MACE-MPA-0 (machine-learned potential) gives Al4Co3Pt in Im-3m a polycrystalline longitudinal sound velocity of 6.157 km/s, a polycrystalline shear wave velocity of 3.264 km/s and an elastic-constant Debye temperature TD of 469.0 K.